Computed values

compound  symmetry  case  functional  remark  result
monoclinic RbPbSbBr$_4$Cl$_2$  C2  -  DFT-LDA  doubtful: it relaxed to a cell whose proportions differ from the given one's by over 8%  ΔE$_f$ -1.29 eV/atom
tetragonal Sc$_2$SbSe  P4/mmm  -  PET-OMAD-S (machine-learned potential)  -  shear modulus (VRH average) 43.95 GPa; E$_{Hill}$ 111.1 GPa; elastic constant C$_{11}$ 129.0 GPa; elastic constant C$_{12}$ 82.53 GPa; elastic constant C$_{13}$ 22.00 GPa; elastic constant C$_{33}$ 195.6 GPa
tetragonal VCo$_3$Al$_2$  P4/mmm  +2.4% strain along [001], no Poisson relaxation  HSE  doubtful  axial stress under uniaxial loading (tensile positive) 6.272 GPa
ZrTiSi  P4/nmm  -  HSE  -  mean atomic volume 17.5 Å3/atom